We ran rev-vdW-DF2 on atomic Cl adsorbed on Si-terminated MnP-type RhSi(011) (axes b < a < c) precovered with 12.6 Si per nm² (1.58 nm² cell) (remark: the surface itself rearranges; the search may have missed a lower arrangement of the layer) and found that its sum of net atomic Bader charges over the adsorbate is -0.75 e, its change in surface work function after adsorption is 0.17 eV and its ω_max of the adsorbate (harmonic) is 318 cm⁻¹.
When SiHCl2 adsorbed on Co/Si-terminated CoSi(100) precovered with 1.3 iPr-amd per nm² (1.56 nm² cell, iPr-amd: N,N'-diisopropylacetamidinate) is calculated with rev-vdW-DF2, the sum of net atomic Bader charges over the adsorbate is -0.28 e, the change in surface work function after adsorption is 0.19 eV and the ω_max of the adsorbate (harmonic) is 1671 cm⁻¹.
We ran rev-vdW-DF2 on CH3* on CH2CHCH2-precovered Mo(321), 2.7 CH2CHCH2 nm⁻² (1.11 nm² cell) and found that its sum of net atomic Bader charges over the adsorbate is -0.50 e, its change in surface work function after adsorption is -0.01 eV and its ω_max of the adsorbate (harmonic) is 2952 cm⁻¹.
We ran r2SCAN+rVV10 on Pt(MeCp)Me3 adsorbed on fluorinated anatase TiO2(101), with 5.2 terminal F and 5.2 bridging F per nm² (coverage 0.86 per nm², intact) (remark: the gap nearly closes, so it's sensitive to the cell and method) and found that its adsorbate charge state from Bader charge analysis (net charge, electron gain negative) is 0.49 e, its adsorbate-induced shift of the vacuum level is -1.76 eV and its adsorbate spin magnetic moment from Hirshfeld partitioning (absolute value) is 0.48 Bohr magnetons.
We ran r2SCAN+rVV10 on CoCp2 adsorbed on bare In0.5Ga0.5As(110) (coverage 0.69 per nm², intact) (remark: the alloy is an ordered stand-in) and found that its adsorbate charge state from Bader charge analysis (net charge, electron gain negative) is 0.14 e, its adsorbate-induced shift of the vacuum level is -0.95 eV and its adsorbate spin magnetic moment from Hirshfeld partitioning (absolute value) is 0.86 Bohr magnetons.
We ran rev-vdW-DF2 on COOH on Cp-precovered Ru(10-15) (1.8 Cp/nm²) (1.69 nm² cell) and found that its sum of net atomic Bader charges over the adsorbate is -0.53 e, its change in surface work function after adsorption is -0.09 eV and its ω_max of the adsorbate (harmonic) is 3457 cm⁻¹.
When Rh(100) with adsorbed SiCl is calculated with rev-vdW-DF2, the sum of net atomic Bader charges over the adsorbate is 0.59 e, the ΔΦ (after minus before adsorption) at one adsorbate per 1.16 nm² is 0.18 eV and the ω_max of the adsorbate (harmonic) is 556 cm⁻¹.
When cyclo[CCCHCH(O)CH](ads) on Ir(100) is calculated with rev-vdW-DF2, the sum of net atomic Bader charges over the adsorbate is -0.92 e, the ΔΦ (after minus before adsorption) at one adsorbate per 1.19 nm² is -0.60 eV and the ω_max of the adsorbate (harmonic) is 3079 cm⁻¹.